Simulation summary

Calculations on the (102) surface of Sr5LaV2O7N3 (space group P21) with r2SCAN (remark: on (102), with the saddle 0.07 eV below the gas) yield a ΔE‡_diss from H2(g) (r²SCAN) of 0 eV.
With r2SCAN, we obtain for the (001) surface of HfSiSe (space group P4/nmm) (remark: on (001), next to Hf and Se) a ΔE‡_diss from H2(g) (r²SCAN) of 2.19 eV, an energy of the H2 dissociation transition state with the r2SCAN functional of 2.19 eV and a H2 dissociated-state energy with the fragments next to each other (r2SCAN meta-GGA) of 1.93 eV.
With r2SCAN, we obtain for a (0 0 1)-oriented TaSiP surface (space group P4/nmm, No. 129) (remark: on (001), next to P and Ta) a ΔE‡_diss from H2(g) (r²SCAN) of 0.78 eV, an energy of the H2 dissociation transition state with the r2SCAN functional of 0.78 eV and a H2 dissociated-state energy with the fragments next to each other (r2SCAN meta-GGA) of -0.07 eV.
Calculations on the (1 0 0) face of massicot (lead(II) oxide) with r2SCAN (remark: on (100), nearest to O and Pb) yield a ΔE‡_diss from H2(g) (r²SCAN) of 1.3 eV and an energy of the H2 dissociation transition state with the r2SCAN functional of 1.30 eV.
Calculations on a (0 0 1)-oriented Cu2PtSiSe4 surface (space group I-42m, No. 121) with r2SCAN (remark: on (001), next to Cu and Pt) yield a ΔE‡_diss from H2(g) (r²SCAN) of 0.4 eV and an energy of the H2 dissociation transition state with the r2SCAN functional of 0.40 eV.
With r2SCAN, we obtain for a (0 0 1)-oriented Dy2Mg2NiCuBi4 surface (space group Pmm2, No. 25) (remark: on the MgBi side of (001), next to Bi and Mg) a ΔE‡_diss from H2(g) (r²SCAN) of 1.53 eV, a H2 dissociated-state energy with the fragments next to each other (r2SCAN meta-GGA) of 1.27 eV and an energy of the H2 dissociation transition state with the r2SCAN functional of 1.53 eV.
Calculations on a (0001)-oriented NaCaZnSiC6 surface (space group P3m1, No. 156) with r2SCAN (remark: on the Na side of (0001), nearest to Na and Si) yield a ΔE‡_diss from H2(g) (r²SCAN) of 0.7 eV, an energy of the H2 dissociation transition state with the r2SCAN functional of 0.70 eV and a H2 dissociated-state energy with the fragments next to each other (r2SCAN meta-GGA) of 0.57 eV.
Calculations on the (0 0 1) face of NaTi2Ta4Bi2 intermetallic (space group I4/mmm, No. 139) with r2SCAN (remark: on (001), next to Bi and Na) yield a ΔE‡_diss from H2(g) (r²SCAN) of 1.62 eV, an energy of the H2 dissociation transition state with the r2SCAN functional of 1.62 eV and a H2 dissociated-state energy with the fragments next to each other (r2SCAN meta-GGA) of 1.41 eV.
With r2SCAN, we obtain for a (0001)-oriented 2H-niobium disulfide surface (remark: on (0001), next to Nb) a ΔE‡_diss from H2(g) (r²SCAN) of 1.63 eV and an energy of the H2 dissociation transition state with the r2SCAN functional of 1.63 eV.
Calculations on the (0 0 1) face of nickel copper zinc germanide NiCu16ZnGe6 (space group Pm, No. 6) with r2SCAN (remark: on the NiCu2Ge3 side of (001), with the saddle 0.09 eV below the gas) yield a ΔE‡_diss from H2(g) (r²SCAN) of 0 eV.
With r2SCAN, we obtain for a (1 1 2)-oriented Y3MgONSe3 surface (space group P21/m, No. 11) (remark: on (112), next to N and Y) a ΔE‡_diss from H2(g) (r²SCAN) of 0.04 eV, a r2SCAN activation energy for dissociation of adsorbed H2 of 0.20 eV, an energy of the H2 dissociation transition state with the r2SCAN functional of 0.04 eV and a H2 dissociated-state energy with the fragments next to each other (r2SCAN meta-GGA) of -0.64 eV.
With r2SCAN, we obtain for the (01-12) face of scandium vanadium oxide Sc2V4O9 (space group P-3c1, No. 165) (remark: on (01−12), next to O and V) a ΔE‡_diss from H2(g) (r²SCAN) of 0.44 eV, a r2SCAN activation energy for dissociation of adsorbed H2 of 0.70 eV, an energy of the H2 dissociation transition state with the r2SCAN functional of 0.44 eV and a H2 dissociated-state energy with the fragments next to each other (r2SCAN meta-GGA) of 0.18 eV.
Calculations on a (01-11)-oriented calcium magnesium nitride surface (space group P-3m1, No. 164) with r2SCAN (remark: on (01−11), nearest to Ca and N) yield a ΔE‡_diss from H2(g) (r²SCAN) of 0.13 eV and an energy of the H2 dissociation transition state with the r2SCAN functional of 0.13 eV.
With r2SCAN, we obtain for a (0 0 1)-oriented AlZr3Si2Se3 surface (space group P21/m, No. 11) (remark: on (001), nearest to Se and Zr) a ΔE‡_diss from H2(g) (r²SCAN) of 1.87 eV, a H2 dissociated-state energy with the fragments next to each other (r2SCAN meta-GGA) of 1.58 eV and an energy of the H2 dissociation transition state with the r2SCAN functional of 1.87 eV.
With r2SCAN, we obtain for the (1 1 0) face of NbMnFe2Sn8 intermetallic (space group P422, No. 89) (remark: on the first side of (110), nearest to Nb) a ΔE‡_diss from H2(g) (r²SCAN) of 0.04 eV.
Calculations on the (0001) surface of Th5Be4Ga2Si5 (space group P-6m2) with r2SCAN (remark: on (0001), next to Ga and Si) yield a ΔE‡_diss from H2(g) (r²SCAN) of 1.45 eV, an energy of the H2 dissociation transition state with the r2SCAN functional of 1.45 eV and a H2 dissociated-state energy with the fragments next to each other (r2SCAN meta-GGA) of 0.58 eV.